DFT results

1. bare copper(111), RuO4 adsorbed on a full inhibitor layer of 1-octanethiol (bound by OctSH → C8H17S* + ½ H2; 6.1 per nm²), less one molecule per cell,, 1.48 nm² surface unit cell: transition-state theory on optB88-vdW//r²SCAN+rVV10 (remark: not checked against measurements; with estimated vibrations) Arrhenius activation energy of molecular desorption (250 °C) 2.64 eV, log10 of the rate constant of molecular desorption in s⁻¹ (150 °C) -14.4, log10 of the rate constant of molecular desorption in s⁻¹ (250 °C) -8.4, log10 of the rate constant of molecular desorption in s⁻¹ (350 °C) -4.3
2. bare ruthenium(0001), dicobalt hexacarbonyl tert-butylacetylene adsorbed on a full inhibitor layer of aniline (bound by aniline → C6H6N* + ½ H2; 1.9 per nm²), less one molecule per cell,, 1.57 nm² surface unit cell: transition-state theory on rev-vdW-DF2//r²SCAN+rVV10 (remark: not checked against measurements; with estimated vibrations) Arrhenius activation energy of molecular desorption (250 °C) 6.75 eV, log10 of the rate constant of molecular desorption in s⁻¹ (150 °C) -57.8, log10 of the rate constant of molecular desorption in s⁻¹ (250 °C) -42.4, log10 of the rate constant of molecular desorption in s⁻¹ (350 °C) -32.0
3. amorphous HfO₂ with 6.7×10¹⁴ OH/cm², tris(methylcyclopentadienyl)yttrium adsorbed on a full inhibitor layer of (dimethylamino)trimethylsilane (bound by SiMe3(NMe2) + H* → SiC3H9* + C2H7N; 2.5 per nm²), 1.19 nm² surface unit cell: transition-state theory on r²SCAN+rVV10 (remark: not checked against measurements; one patch of a glass that a learned potential made; with estimated vibrations) Arrhenius activation energy of molecular desorption (250 °C) 0.78 eV, log10 of the prefactor of molecular desorption in s⁻¹ (250 °C) 18.2, log10 of the rate constant of molecular desorption in s⁻¹ (150 °C) 8.9, log10 of the rate constant of molecular desorption in s⁻¹ (250 °C) 10.7, log10 of the rate constant of molecular desorption in s⁻¹ (350 °C) 11.9
4. bare tungsten(110), MoOF4 adsorbed on a full inhibitor layer of aniline (bound by aniline → C6H6N* + ½ H2; 2.7 per nm²), less one molecule per cell,, 1.48 nm² surface unit cell: transition-state theory on r²SCAN+rVV10 (remark: not checked against measurements; with estimated vibrations) Arrhenius activation energy of molecular desorption (400 °C) 4.39 eV, log10 of the prefactor of molecular desorption in s⁻¹ (400 °C) 18.5, log10 of the rate constant of molecular desorption in s⁻¹ (250 °C) -23.9, log10 of the rate constant of molecular desorption in s⁻¹ (400 °C) -14.4, log10 of the rate constant of molecular desorption in s⁻¹ (550 °C) -8.4
5. amorphous Al2O3 with 7.2 OH per nm², MoCl5 adsorbed on a full inhibitor layer of FC6H4NH2 (bound by FC6H4NH2 + OH* → C6H5NF* + H2O; 3.6 per nm²), 1.11 nm² cell: transition-state theory on r²SCAN+rVV10 (remark: not checked against measurements; one patch of a glass that a learned potential made; the adsorbed precursor is ionized, so this holds only at about one per cell; the slab has a lower form; with estimated vibrations) Arrhenius activation energy of molecular desorption (400 °C) 1.05 eV, log10 of the prefactor of molecular desorption in s⁻¹ (400 °C) 16.5, log10 of the rate constant of molecular desorption in s⁻¹ (250 °C) 6.4, log10 of the rate constant of molecular desorption in s⁻¹ (400 °C) 8.7, log10 of the rate constant of molecular desorption in s⁻¹ (550 °C) 10.1
6. amorphous SiO₂ with 4.1×10¹⁴ OH/cm², HfCl4 adsorbed on a full inhibitor layer of (tert-butyl)(dimethylamino)dimethylsilane (bound by SiMe2(tBu)(NMe2) + H* → SiC6H15* + C2H7N; 2.1 per nm²), less one molecule per cell,, 1.45 nm² surface unit cell: transition-state theory on r²SCAN+rVV10 (remark: not checked against measurements; one patch of a glass that a learned potential made; the slab has a lower form; with estimated vibrations) Arrhenius activation energy of molecular desorption (250 °C) 1.16 eV, log10 of the prefactor of molecular desorption in s⁻¹ (250 °C) 18.0, log10 of the rate constant of molecular desorption in s⁻¹ (150 °C) 4.3, log10 of the rate constant of molecular desorption in s⁻¹ (250 °C) 6.9, log10 of the rate constant of molecular desorption in s⁻¹ (350 °C) 8.7
7. non-crystalline Si₃N₄ with 4.3 surface NH₂ and 4.3 surface NH per square nanometer, tetrakis(dimethylamido)hafnium adsorbed on a full inhibitor layer of phenol (bound by phenol → C6H5O* + H*; 1.7 per nm²), less one molecule per cell,, 1.16 nm² surface unit cell: transition-state theory on HSE06-D3(BJ)//r²SCAN+rVV10 (remark: not checked against measurements; one patch of a glass that a learned potential made; the slab has a lower form; with estimated vibrations) Arrhenius activation energy of molecular desorption (250 °C) 1.22 eV, log10 of the rate constant of molecular desorption in s⁻¹ (150 °C) 8.4, log10 of the rate constant of molecular desorption in s⁻¹ (250 °C) 11.2, log10 of the rate constant of molecular desorption in s⁻¹ (350 °C) 13.1
8. amorphous Ta2O5 with 4.7 OH per nm², carrying the product of Ru(chd)(CO)3 → Ru(chd)(CO)2* + CO, H2 adsorbed, 1.27 nm² cell: transition-state theory on optB88-vdW//r²SCAN+rVV10 (remark: not checked against measurements; one patch of a glass that a learned potential made; the precursor's own reaction is doubtful; the slab has a lower form) Arrhenius activation energy of molecular desorption (250 °C) 0.02 eV, log10 of the rate constant of molecular desorption in s⁻¹ (150 °C) 12.4, log10 of the rate constant of molecular desorption in s⁻¹ (250 °C) 12.5, log10 of the rate constant of molecular desorption in s⁻¹ (350 °C) 12.5, log10 of the rate constant of molecular desorption in s⁻¹ (450 °C) 12.5
9. amorphous WO3 with 4.1 OH per nm² (a model of tungsten's native oxide), carrying the product of Mo(PhEt)2 → Mo(PhEt)* + PhEt, H2 adsorbed, 1.46 nm² surface unit cell: transition-state theory on optB88-vdW//r²SCAN+rVV10 (remark: not checked against measurements; one patch of a glass that a learned potential made; the precursor's own reaction is doubtful) Arrhenius activation energy of molecular desorption (250 °C) 0.05 eV, log10 of the rate constant of molecular desorption in s⁻¹ (150 °C) 12.5, log10 of the rate constant of molecular desorption in s⁻¹ (250 °C) 12.7, log10 of the rate constant of molecular desorption in s⁻¹ (350 °C) 12.7, log10 of the rate constant of molecular desorption in s⁻¹ (450 °C) 12.8
10. amorphous MoO3 with 4.1 OH per nm² (a model of molybdenum's native oxide), tricarbonyl(trimethylenemethane)ruthenium adsorbed on a full inhibitor layer of pyridine (bound by pyridine → C5H4N* + H*; 2.0 per nm²), less one molecule per cell,, 1.46 nm² cell: transition-state theory on rev-vdW-DF2//r²SCAN+rVV10 (remark: not checked against measurements; one patch of a glass that a learned potential made; with estimated vibrations) Arrhenius activation energy of molecular desorption (250 °C) 0.55 eV, log10 of the rate constant of molecular desorption in s⁻¹ (150 °C) 11.0, log10 of the rate constant of molecular desorption in s⁻¹ (250 °C) 12.3
11. Si₀.₅Ge₀.₅(100)-(2×1) with the dangling bond of each dimer atom saturated by one H, tetrakis(ethylmethylamido)hafnium adsorbed, 1.22 nm² surface unit cell: transition-state theory on ωB97M-V//r²SCAN+rVV10 (remark: not checked against measurements; crowded by its periodic images; one random arrangement of the alloy) Arrhenius activation energy of molecular desorption (250 °C) 0.92 eV, log10 of the rate constant of molecular desorption in s⁻¹ (150 °C) 8.5, log10 of the rate constant of molecular desorption in s⁻¹ (250 °C) 10.6, log10 of the rate constant of molecular desorption in s⁻¹ (350 °C) 12.0, log10 of the rate constant of molecular desorption in s⁻¹ (450 °C) 13.0
12. pristine cubic TaN(100), distorted, MoCl5 adsorbed on a full inhibitor layer of bis(dimethylamino)dimethylsilane (bound by SiMe2(NMe2)2 → SiC4H12N* + C2H6N*; 1.3 per nm²), less one molecule per cell,, 1.54 nm² surface unit cell: transition-state theory on rev-vdW-DF2//r²SCAN+rVV10 (remark: not checked against measurements; its electronic state is in doubt; the ideal slab's distortion is peculiar to this cell; with estimated vibrations) Arrhenius activation energy of molecular desorption (400 °C) 7.41 eV, log10 of the rate constant of molecular desorption in s⁻¹ (250 °C) -51.8, log10 of the rate constant of molecular desorption in s⁻¹ (400 °C) -35.8, log10 of the rate constant of molecular desorption in s⁻¹ (550 °C) -25.7
13. Ge(100)-(2×1), with one H on each dimer atom, MoF6 adsorbed, 1.28 nm² cell: transition-state theory on r²SCAN+rVV10 (remark: not checked against measurements; an electron probably moves on adsorption) Arrhenius activation energy of molecular desorption (250 °C) 0.58 eV, log10 of the prefactor of molecular desorption in s⁻¹ (250 °C) 14.7, log10 of the rate constant of molecular desorption in s⁻¹ (150 °C) 7.7, log10 of the rate constant of molecular desorption in s⁻¹ (250 °C) 9.1, log10 of the rate constant of molecular desorption in s⁻¹ (350 °C) 10.0, log10 of the rate constant of molecular desorption in s⁻¹ (450 °C) 10.6
14. clean TiN(100), Mo(CO)6 adsorbed on a full inhibitor layer of acetic acid (bound by AcOH → C2H3O2* + ½ H2; 5.6 per nm²), less one molecule per cell,, 1.78 nm² surface unit cell: transition-state theory on r²SCAN+rVV10 (remark: not checked against measurements; with estimated vibrations) Arrhenius activation energy of molecular desorption (250 °C) 0.98 eV, log10 of the prefactor of molecular desorption in s⁻¹ (250 °C) 19.7, log10 of the rate constant of molecular desorption in s⁻¹ (150 °C) 8.0, log10 of the rate constant of molecular desorption in s⁻¹ (250 °C) 10.3, log10 of the rate constant of molecular desorption in s⁻¹ (350 °C) 11.8
15. clean NiAl(110), MoO2Cl2 adsorbed on a full inhibitor layer of butanethiol (bound by BuSH → C4H9S* + ½ H2; 6.5 per nm²), 0.92 nm² surface unit cell: transition-state theory on r²SCAN+rVV10 (remark: not checked against measurements; with estimated vibrations) Arrhenius activation energy of molecular desorption (400 °C) 0.47 eV, log10 of the prefactor of molecular desorption in s⁻¹ (400 °C) 16.4, log10 of the rate constant of molecular desorption in s⁻¹ (250 °C) 11.8, log10 of the rate constant of molecular desorption in s⁻¹ (400 °C) 12.9
16. bare Ir(111), tricarbonyl(trimethylenemethane)ruthenium adsorbed on a full inhibitor layer of (dimethylamino)trimethylsilane (bound by SiMe3(NMe2) → SiC5H14N* + ½ H2; 1.9 per nm²), less one molecule per cell,, 1.59 nm² cell: transition-state theory on optB88-vdW//r²SCAN+rVV10 (remark: not checked against measurements; with estimated vibrations) Arrhenius activation energy of molecular desorption (250 °C) 1.08 eV, log10 of the rate constant of molecular desorption in s⁻¹ (150 °C) 5.9, log10 of the rate constant of molecular desorption in s⁻¹ (250 °C) 8.4, log10 of the rate constant of molecular desorption in s⁻¹ (350 °C) 10.1